Computed values

According to HISS, Al_In point defect close to the interface of amorphous Al2O3 on amorphous In3GaZn2O8 (interface 1, depth 0.1 Å into a-Al2O3, 5 oxygen neighbors) (remark: one site in one model; involves a charge at which the stack's own anions bond to each other; the same calculation in HSE06 missed its lab check) has a transition level above valence band of amorphous In3GaZn2O8 (+2/0) of 1.51 eV. According to HSE, missing O atom with N added, near the boundary of amorphous HfO2 on amorphous In3GaZn2O8 (a-In3GaZn2O8 side of interface 2, d = 0.5 Å) (remark: one site in one model; the glass itself may hold the carrier; the defect moves or rebonds away from this site; this method missed its lab check) has a transition level above valence band of amorphous In3GaZn2O8 (+5/+1) of 1.51 eV.